Computed values

At the r²SCAN level, Y2SnC [P63/mmc] shows a lattice parameter a of 3.638 Å, a c lattice constant of 15.70 Å, a mass density of 5.692 g/cm3, a mean nearest-neighbor separation of 2.702 Å, a shortest Sn–neighbor distance in the first coordination shell of 3.331 Å and a d_max from Sn to its first coordination shell of 3.638 Å. At the PET-OMat-S (machine-learned potential) level, ordered Sc0.625Ga0.375N [P2/m] shows a frequency of the lowest Γ-point optical mode (negative values denote imaginary frequencies) of 101.6 cm^-1. At the DFT-LDA level, K2AuCuTe2 [C2/m] shows a hole eff. mass (directional harmonic avg.) of 0.544 m₀. According to MACE-MPA-0 (machine-learned potential), Y2Ni2CGe2 [C2/m] has a formation energy per atom of -0.64 eV per atom. According to r²SCAN, Sn4Ge2Se3Te3 [P2/m] ((001) biaxial strain, ε = -1%) has a lattice parameter a of 7.311 Å, a lattice constant b of 4.240 Å, a c lattice constant of 10.65 Å, a mass density of 6.234 g/cm3, a mean nearest-neighbor separation of 2.963 Å and a shortest Sn–neighbor distance in the first coordination shell of 2.980 Å. At the PET-MAD-S 1.6 (machine-learned potential) level, ScAg5 [C2/m] ((010) biaxial strain, ε = +2%) shows a strain energy per atom of 2.189 meV atom⁻¹ and a ⟨σ∥⟩ (tension positive) of 0.876 GPa. At the PBEsol+DMFT level, Fe5Ge [P-3m1] shows a long-time d-shell moment in the paramagnet (maximum over sites) of 2.265 μ_B and a largest equal-time local magnetic moment of any d shell of 2.567 μ_B. At the r²SCAN level, NiCoSe3 [Cmc21] shows a mass density of 7.016 g/cm3, a mean nearest-neighbor separation of 2.388 Å, a lattice parameter a of 3.587 Å, a lattice constant b of 18.20 Å, a c lattice constant of 5.141 Å and a Ni-site bond length averaged over the 6 nearest neighbours of 2.410 Å. According to SCAN+rVV10, W2Re2S5Te3 [P3m1] ((0001) in-plane biaxial strain of +2%, no out-of-plane cell relaxation) has a near-Fermi-level density of states (DOS, window half-width ≈ 0.4 eV) of 0.372 states/eV per atom, a strain energy per atom of 9.807 meV atom⁻¹ and a ⟨σ∥⟩ (tension positive) of 3.873 GPa. According to rVV10, Ag2CdSnTe4 [I-42m] ([001] axis strained uniaxially by +1%) has a calculated bandgap energy of 0.00 eV. According to r2SCAN+SOC, Ag4Co [Ibam] ([100] axis strained uniaxially by +1.5%) has a calculated bandgap energy of 0.00 eV. At the rVV10 level, C14H18Ag2Cl4As2 [C2/m] shows a near-Fermi-level density of states (DOS, window half-width ≈ 0.4 eV) of 0.083 states/eV per atom.